DFT results

CaNiRh2Ga4 (R-3m)
functional: r²SCAN
V$_{zz}$ at the Ca nucleus: 0.35 ×10²¹ V/m²
η$_{Q}$(Ca): 0.00
absolute value of eQV_zz/h at the calcium nucleus: 0.348 MHz
Ca NQR frequency ν$_{NQR}$ (highest line): 0.075 MHz
V$_{zz}$ at the Ni nucleus: 0.63 ×10²¹ V/m²
η$_{Q}$(Ni): 0.00

Ir6 Zn5 Zr1 (Cmmm, No. 65)
functional: r²SCAN
V$_{zz}$ at the Zr nucleus: 0.68 ×10²¹ V/m²
η$_{Q}$(Zr): 0.52
absolute value of eQV_zz/h at the zirconium nucleus: 2.88 MHz
Zr NQR frequency ν$_{NQR}$ (highest line): 0.824 MHz

Nb1 Pd6 V1 (P4/mmm, No. 123)
functional: r²SCAN
V$_{zz}$ at the Nb nucleus: -2.48 ×10²¹ V/m²
η$_{Q}$(Nb): 0.00
absolute value of eQV_zz/h at the niobium nucleus: 19.2 MHz
Nb NQR frequency ν$_{NQR}$ (highest line): 3.20 MHz
V$_{zz}$ at the V nucleus: 2.23 ×10²¹ V/m²
η$_{Q}$(V): 0.00

Ca2 Pd9 Sn3 (Cmcm, No. 63)
functional: r²SCAN
V$_{zz}$ at the Ca nucleus: 1.22 ×10²¹ V/m²
η$_{Q}$(Ca): 0.96
absolute value of eQV_zz/h at the calcium nucleus: 1.20 MHz
Ca NQR frequency ν$_{NQR}$ (highest line): 0.232 MHz

Pb1 Pd5 Si1 (P4/mmm, No. 123)
functional: r²SCAN
V$_{zz}$ at the Pb nucleus: 2.95 ×10²¹ V/m²
η$_{Q}$(Pb): 0.00
V$_{zz}$ at the Si nucleus: -0.17 ×10²¹ V/m²
η$_{Q}$(Si): 0.00

CH$_{6}$CdCl$_{3}$N$_{3}$ (Pnma, No. 62)
functional: r²SCAN+rVV10
V$_{zz}$ at the Cd nucleus: 1.91 ×10²¹ V/m²
η$_{Q}$(Cd): 0.65
V$_{zz}$ at the C nucleus: 2.73 ×10²¹ V/m²
η$_{Q}$(C): 0.01

Ti5ZnBi3 (P63/mcm)
functional: r²SCAN
V$_{zz}$ at the Zn nucleus: -1.37 ×10²¹ V/m²
η$_{Q}$(Zn): 0.00
absolute value of eQV_zz/h at the zinc nucleus: 4.04 MHz
Zn NQR frequency ν$_{NQR}$ (highest line): 1.21 MHz
V$_{zz}$ at the Bi nucleus: -16.2 ×10²¹ V/m²
η$_{Q}$(Bi): 0.42

C$_{10}$H$_{12}$Br$_{4}$Cl$_{2}$CuN$_{2}$O (P$\bar{1}$, No. 2)
functional: r²SCAN+rVV10
V$_{zz}$ at the Cu nucleus: -12.7 ×10²¹ V/m²
η$_{Q}$(Cu): 0.12
absolute value of eQV_zz/h at the copper nucleus: 67.6 MHz
Cu NQR frequency ν$_{NQR}$ (highest line): 33.9 MHz
V$_{zz}$ at the O nucleus: -14.2 ×10²¹ V/m²
η$_{Q}$(O): 0.82

C$_{10}$H$_{10}$BiN$_{11}$ (Cmc2$_{1}$, No. 36)
functional: r²SCAN+rVV10
V$_{zz}$ at the Bi nucleus: -15.2 ×10²¹ V/m²
η$_{Q}$(Bi): 0.29
absolute value of eQV_zz/h at the bismuth nucleus: 155 MHz
Bi NQR frequency ν$_{NQR}$ (highest line): 25.7 MHz

Ga1 Nb1 V2 (P4/mmm, No. 123)
functional: r²SCAN
V$_{zz}$ at the Nb nucleus: -6.97 ×10²¹ V/m²
η$_{Q}$(Nb): 0.00
absolute value of eQV_zz/h at the niobium nucleus: 53.9 MHz
Nb NQR frequency ν$_{NQR}$ (highest line): 8.99 MHz
V$_{zz}$ at the V nucleus: 3.80 ×10²¹ V/m²
η$_{Q}$(V): 0.68

CeFeSi2 (P-1)
functional: r²SCAN
V$_{zz}$ at the Fe nucleus: 3.22 ×10²¹ V/m²
η$_{Q}$(Fe): 0.87

C9H13NO5 (P-1)
functional: r²SCAN+rVV10
V$_{zz}$ at the N nucleus: -9.87 ×10²¹ V/m²
η$_{Q}$(N): 0.86
absolute value of eQV_zz/h at the nitrogen nucleus: 4.88 MHz
N NQR frequency ν$_{NQR}$ (highest line): 4.71 MHz

Mg1 Ni2 Zn2 (P4/mbm, No. 127)
functional: r²SCAN
V$_{zz}$ at the Mg nucleus: 1.48 ×10²¹ V/m²
η$_{Q}$(Mg): 0.00
absolute value of eQV_zz/h at the magnesium nucleus: 7.10 MHz
Mg NQR frequency ν$_{NQR}$ (highest line): 2.13 MHz
V$_{zz}$ at the Ni nucleus: -1.39 ×10²¹ V/m²
η$_{Q}$(Ni): 0.23

Al1 La2 Pd1 (P4/mmm, No. 123)
functional: r²SCAN
V$_{zz}$ at the La nucleus: -0.80 ×10²¹ V/m²
η$_{Q}$(La): 0.00
absolute value of eQV_zz/h at the lanthanum nucleus: 4.00 MHz
La NQR frequency ν$_{NQR}$ (highest line): 0.858 MHz
V$_{zz}$ at the Pd nucleus: -0.71 ×10²¹ V/m²
η$_{Q}$(Pd): 0.00

Mg3Ag3Zn2 (Immm)
functional: r²SCAN
V$_{zz}$ at the Zn nucleus: -1.94 ×10²¹ V/m²
η$_{Q}$(Zn): 0.53
absolute value of eQV_zz/h at the zinc nucleus: 5.72 MHz
Zn NQR frequency ν$_{NQR}$ (highest line): 1.63 MHz

Ca2IrIn8 (P4/mmm)
functional: r²SCAN
V$_{zz}$ at the Ca nucleus: 0.18 ×10²¹ V/m²
η$_{Q}$(Ca): 0.00
absolute value of eQV_zz/h at the calcium nucleus: 0.179 MHz
Ca NQR frequency ν$_{NQR}$ (highest line): 0.038 MHz

C$_{5}$H$_{8}$N$_{6}$O (P$\bar{1}$, No. 2)
functional: r²SCAN+rVV10
V$_{zz}$ at the O nucleus: -12.6 ×10²¹ V/m²
η$_{Q}$(O): 0.93
absolute value of eQV_zz/h at the oxygen nucleus: 7.82 MHz
O NQR frequency ν$_{NQR}$ (highest line): 2.09 MHz

Hf2Co2Sn (P4/mbm)
functional: r²SCAN
V$_{zz}$ at the Hf nucleus: 25.7 ×10²¹ V/m²
η$_{Q}$(Hf): 0.50
absolute value of eQV_zz/h at the hafnium nucleus: 2090 MHz
Hf NQR frequency ν$_{NQR}$ (highest line): 436 MHz
V$_{zz}$ at the Co nucleus: -4.34 ×10²¹ V/m²
η$_{Q}$(Co): 0.80

C7H4CdN4O3 (P21/c)
functional: r²SCAN+rVV10
V$_{zz}$ at the Cd nucleus: 13.5 ×10²¹ V/m²
η$_{Q}$(Cd): 0.70

Cu2 K3 P2 Rb1 (Pm, No. 6)
functional: r²SCAN+rVV10
V$_{zz}$ at the Rb nucleus: -4.19 ×10²¹ V/m²
η$_{Q}$(Rb): 0.32
absolute value of eQV_zz/h at the rubidium nucleus: 13.5 MHz
Rb NQR frequency ν$_{NQR}$ (highest line): 6.87 MHz
V$_{zz}$ at the Cu nucleus: -10.2 ×10²¹ V/m²
η$_{Q}$(Cu): 0.02

Cu2 Li2 S4 Ti1 (I$\bar{4}$2m, No. 121)
functional: r²SCAN
V$_{zz}$ at the S nucleus: 4.26 ×10²¹ V/m²
η$_{Q}$(S): 0.61
absolute value of eQV_zz/h at the sulfur nucleus: 7.15 MHz
S NQR frequency ν$_{NQR}$ (highest line): 3.79 MHz

TlCm$_{5}$Se$_{8}$ (I$\bar{4}$, No. 82)
functional: r²SCAN+rVV10
V$_{zz}$ at the Tl nucleus: 8.62 ×10²¹ V/m²
η$_{Q}$(Tl): 0.00

Be1 I4 K1 Tl1 (P2$_{1}$/m, No. 11)
functional: r²SCAN+rVV10
V$_{zz}$ at the K nucleus: -1.00 ×10²¹ V/m²
η$_{Q}$(K): 0.59
absolute value of eQV_zz/h at the potassium nucleus: 1.45 MHz
K NQR frequency ν$_{NQR}$ (highest line): 0.767 MHz
V$_{zz}$ at the Tl nucleus: -3.03 ×10²¹ V/m²
η$_{Q}$(Tl): 0.32

ZrBr$_{3}$ (zirconium(III) bromide) (P6$_{3}$/mcm, No. 193)
functional: r²SCAN+rVV10
V$_{zz}$ at the Zr nucleus: -12.5 ×10²¹ V/m²
η$_{Q}$(Zr): 0.00
absolute value of eQV_zz/h at the zirconium nucleus: 53.2 MHz
Zr NQR frequency ν$_{NQR}$ (highest line): 16.0 MHz
V$_{zz}$ at the Br nucleus: -10.1 ×10²¹ V/m²
η$_{Q}$(Br): 0.75